Computed values

Q: What does DFT-HSE06 give for a neutral Bi-on-Cd antisite (Bi_Cd) in Cd2BiAsO6 (Cmc2_1) (40-atom cell, from the pure elements) (remark: doubtful: it includes the strain energy of another functional's geometry)?
A: The formation energy E_f is 2.16 eV.

Task: estimate the DFT-HSE06 result for an In2GeSTe2(100) slab (I4mm) (8.4 Å film) (remark: doubtful: this k-mesh is coarse for a metal).
Answer: CBM depth below vacuum 4.25 eV

Q: What does r²SCAN+SOC give for Pb at the Nb position (Pb_Nb) (5-fold site) in BaNb4O6 (P4/mmm) (6.25% Pb)?
A: The density of states N(E) averaged over approximately E_F ± 0.4 eV is 0.216 states/eV per atom.

Q: What does DFT-HSE06 give for an Ag2H2F5(010) slab (Immm) (9.6 Å film) (remark: doubtful: it includes the strain energy of another functional's geometry)?
A: The surface energy per unit area is 0.10 J m⁻².

Task: estimate the DFT-PBEsol result for a ST12 Ge(100) slab (14.8 Å film, hydrogen-capped).
Answer: surface formation energy with respect to the bulk and H2 molecules 0.503 J m⁻²

Q: What does PET-MAD-S 1.6 (machine-learned potential) give for Ba3CaMg (Cmcm)?
A: The lowest optical phonon frequency at Γ (imaginary shown as negative) is 30.47 cm^-1.

Q: What does DFT-r2SCAN give for In substituting for Zn (site 1 of 2) in Zn2SnGeN4 (I-4) (1 in 8)?
A: The lattice constant a is 4.703 angstrom, the lattice parameter c is 9.230 angstrom, the average of the 4 shortest interatomic distances from the doping site is 2.145 angstrom and the ΔV/V (per-atom volumes) is 2.791 %.

Task: estimate the DFT-HSE06 result for Cl at the S position (Cl_S) (next to 2 Al) in AcAlS3 (C2/m) (1 in 18) (remark: doubtful: it includes the strain energy of another functional's geometry).
Answer: substitution energy E_sub 1.46 eV

Task: estimate the WC result for a (11-20) slab of Fe3CoNi (about 7 Å thick, with Ru for the outermost Fe) (remark: doubtful).
Answer: vacuum work function 4.30 eV

Q: What does DFT-PBEsol give for Zn substituting for Pt in ThPt4Ge12 (Im-3) (1 in 8)?
A: The substitution energy E_sub is 1.81 eV.

Task: estimate the DFT-HSE06 result for a neutral Au-on-Al antisite in HfAuAl (F-43m) (48-atom cell).
Answer: calculated widest band gap in the vicinity of the Fermi level 0.693 eV and calculated electronic gap between occupied and empty levels 0.000 eV

Task: estimate the DFT-HSE06 result for NaLiCuF6 (P312).
Answer: calculated E_gap 0.00 eV

Q: What does DFT-PBEsol give for a Na2AuCoO4(010) slab (Amm2) (7.2 Å film) (remark: not the ground state)?
A: The vacuum work function is 3.92 eV.

Task: estimate the SCAN result for Ti4Si3Ge (P2/m).
Answer: density of states N(E) averaged over approximately E_F ± 0.4 eV 0.531 states/eV per atom

Q: What does r²SCAN+rVV10 give for a neutral Co vacancy (site 2 of 3) in Co3Ni4Al7 (Pm) (28-atom cell, from the pure elements)?
A: The formation energy E_f is 0.96 eV.

Task: estimate the DFT-r2SCAN result for Sc substituting for Ir (13-fold site) in Ir3Si (I4/mcm) (1 in 24).
Answer: substitution energy E_sub -1.34 eV

Task: estimate the DFT-HSE06 result for a NiZrGeAs(100) slab (P4/nmm) (7.4 Å film).
Answer: vacuum work function 4.52 eV

Q: What does r²SCAN+SOC give for ZrAuCu (I4mm) (remark: doubtful: it includes the strain energy of another functional's geometry)?
A: The formation enthalpy is -0.41 eV/atom.

Task: estimate the GAM result for an alpha-CuAlBr4(101) slab (P-42c) (15.0 Å film).
Answer: CBM depth below vacuum 3.22 eV

Task: estimate the SG4 result for B at the C position (B_C) in Hf4GeC2P (P-6m2) (1 in 8).
Answer: density of states N(E) averaged over approximately E_F ± 0.4 eV 0.322 states/eV per atom

Q: What does DFT (LDA) give for Mg3Y3Hg3TlIn2 (Imm2) (remark: doubtful: it includes the strain energy of another functional's geometry)?
A: The formation enthalpy is -0.50 eV/atom.

Task: estimate the DFT-PBEsol result for Cs2TeI4 (I4/mmm).
Answer: Debye temperature Θ_D from the average sound velocity 94.06 K

Task: estimate the vdW-DF2 result for a Li3LaAs2(10-10) slab (P-3m1) (18.7 Å film) (remark: doubtful: it includes the strain energy of another functional's geometry).
Answer: surface energy per unit area 1.06 J m⁻²

Task: estimate the DFT-HSE06 result for Ir at the Zr position (Ir_Zr) in tetragonal ZrO2 (1 in 16).
Answer: lattice constant a 3.591 angstrom, lattice parameter c 5.228 angstrom, average of the 4 shortest interatomic distances from the doping site 1.987 angstrom and ΔV/V (per-atom volumes) 0.696 %

Q: What does SevenNet-l3i5 (machine-learned potential) give for MnAu2Ag (I-4m2)?
A: The atomic volume is 17.3 Å³ per atom.

Task: estimate the DFT-HSE06 result for Au at the Pb position (Au_Pb) (site 2 of 2) in Pb2ZrTiO6 (R3m) (1 in 8) (remark: doubtful).
Answer: calculated widest band gap in the vicinity of the Fermi level 1.807 eV

Task: estimate the r²SCAN+D3(BJ) result for P at the S position (P_S) (site 1 of 3) in NbW3S3Se5 (P3m1) (1 in 9).
Answer: substitution energy E_sub 1.82 eV

Q: What does DFT-PBEsol give for Pt substituting for Pd in V7Pd (I4/mmm) (1 in 4)?
A: The substitution energy E_sub is -1.21 eV.

Q: What does DFT-HSE06 give for Ba2PI (R-3m)?
A: The lattice constant a is 4.747 angstrom, the lattice parameter c is 25.02 angstrom, the ρ_calc is 4.414 g cm⁻³, the avg. NN distance r_NN is 3.330 angstrom and the shortest interatomic distance is 3.199 angstrom.
Measurements on it find a = 4.68, c = 24.69 Å (anti-α-NaFeO2 type) and a density of 4.48 g/cm³ (anti-α-NaFeO2 type).

Q: What does r²SCAN+SOC give for Ba at the La position (Ba_La) in orthorhombic La2CuO4 (1 in 8) (remark: doubtful: a missing or small moment may come from starting with too little spin, or none)?
A: The density of states N(E) averaged over approximately E_F ± 0.4 eV is 0.159 states/eV per atom.

Q: What does DFT-PBEsol give for the (11-20) surface of ZrMo2SiC4 (P3m1) (5.1 Å film)?
A: The surface energy per unit area is 2.13 J m⁻².

Task: estimate the DFT-r2SCAN result for the (100) surface of Cd2SeTe (P4/nmm) (8.3 Å film).
Answer: surface energy per unit area 0.12 J m⁻²